Calculated properties

Calculations on tetragonal neodymium(III) arsenate (NdAsO4) (space group No. 88) with DFT (r2SCAN) yield a shear modulus of 64.3 GPa, a Young's modulus of 169 GPa, a Poisson's ratio of 0.31, a crystallographic density Dx of 6.16 g/cc, an incompressibility K of 148 GPa and a Ranganathan–Ostoja-Starzewski anisotropy index of 0.50.
Calculations on triclinic C21H28Cl6O3 (space group No. 1) with r2SCAN+rVV10 yield a shear modulus of 6.0 GPa, a Young's modulus of 15.4 GPa, a Poisson's ratio of 0.29, a crystallographic density Dx of 1.58 g/cc, an incompressibility K of 11.5 GPa and a Ranganathan–Ostoja-Starzewski anisotropy index of 2.7.
With DFT (r2SCAN), we obtain for triclinic KC3O5N4H (space group No. 2) a shear modulus of 8.4 GPa, a Young's modulus of 21.7 GPa, a Poisson's ratio of 0.29, a crystallographic density Dx of 2.04 g/cc, an incompressibility K of 17.0 GPa and a Ranganathan–Ostoja-Starzewski anisotropy index of 1.2.
Calculations on tetragonal Al2AuCuTe4 (space group No. 82) with r2SCAN+rVV10 yield a shear modulus of 23.3 GPa, a Young's modulus of 61.7 GPa, a Poisson's ratio of 0.33, a crystallographic density Dx of 6.06 g/cc, an incompressibility K of 58.8 GPa and a Ranganathan–Ostoja-Starzewski anisotropy index of 0.72.
Calculations on tetragonal Zn4Cu4Ni (space group No. 139) with DFT (r2SCAN) yield a shear modulus of 45.5 GPa, a Young's modulus of 123 GPa, a Poisson's ratio of 0.35, a crystallographic density Dx of 8.66 g/cc, an incompressibility K of 137 GPa and a Ranganathan–Ostoja-Starzewski anisotropy index of 2.6.
Calculations on C4H8N10O2 (space group P-1) with r2SCAN+rVV10 yield a shear modulus of 14.5 GPa, a Young's modulus of 37.4 GPa, a Poisson's ratio of 0.29, a crystallographic density Dx of 1.77 g/cc, an incompressibility K of 20.8 GPa and a Ranganathan–Ostoja-Starzewski anisotropy index of 9.1.
With r2SCAN+U, we obtain for Mn2ZrF8 (space group I-4) a shear modulus of 36.9 GPa, a Young's modulus of 97.3 GPa, a Poisson's ratio of 0.32, a crystallographic density Dx of 4.32 g/cc, an incompressibility K of 88.4 GPa and a Ranganathan–Ostoja-Starzewski anisotropy index of 0.43.
Calculations on orthorhombic nickel trialuminide (NiAl3) (space group No. 62) with DFT (r2SCAN) yield a shear modulus of 73.6 GPa, a Young's modulus of 185 GPa, a Poisson's ratio of 0.26, a crystallographic density Dx of 4.05 g/cc, an incompressibility K of 126 GPa and a Ranganathan–Ostoja-Starzewski anisotropy index of 0.08. Experiment gives it a Young's modulus of 138 GPa (single crystal, whisker, along its axis, median) and a density of 3.95 g/cm³ (ε).